DFT results

LDA run on NiAl, (110) film, about 8 Å thick, with Mn for the outermost Al finished: magnetic moment = 1.0 μB/atom
r2SCAN+rVV10 run on CoRh (space group P-6m2, No. 187) finished: magnetic moment = 1.3 μB/atom
PBE run on Ni4Pt2Fe (space group R-3m, No. 166), (11-20) surface plane, thickness t = 6.6 Å finished: magnetic moment = 1.0 μB/atom
PBE+D3(BJ) run on VNbSnS6 (space group Cm, No. 8), freestanding sheet, 2L finished: magnetic moment = 0.1 μB/atom
PBEsol run on Rh2CuO4 (space group Fd-3m, No. 227) finished: magnetic moment = 0.1 μB/atom
PBEsol run on CuCo, slab model of the (11-20) surface, about 7 Å thick, with nickel in place of the outermost cobalt finished: magnetic moment = 0.6 μB/atom
HSE06 run on CoFeO4 (space group P2/m, No. 10) finished: magnetic moment = 0.5 μB/atom
PBE+D3(BJ) run on MnC2O6 (space group P2_1/c, No. 14), freestanding sheet, 1 monolayer finished: magnetic moment = 0.3 μB/atom
PBEsol run on FeCo, slab model of the (110) surface, roughly 10 angstroms thick finished: magnetic moment = 2.2 μB/atom
PBEsol run on RhCo2 (space group P-3m1) finished: magnetic moment = 1.1 μB/atom
PBEsol+U run on alpha-Sr2CrO4 (space group I4/mmm), (001) surface, 18.8 Å film finished: magnetic moment = 0.3 μB/atom
PBEsol run on ErPt5 (space group Cmmm) finished: magnetic moment = 0.4 μB/atom
PBE run on VTaFe2O8 (space group Amm2, No. 38) finished: magnetic moment = 0.8 μB/atom
PBE run on PdCo2Mn (space group P4mm, No. 99), (110) surface plane, thickness t = 7.8 Å finished: magnetic moment = 1.9 μB/atom
rVV10 run on rhombohedral CrCl3, freestanding sheet, 1 monolayer finished: magnetic moment = 0.8 μB/atom
LDA run on Ir3Ni (space group Pm-3m, No. 221) finished: magnetic moment = 0.3 μB/atom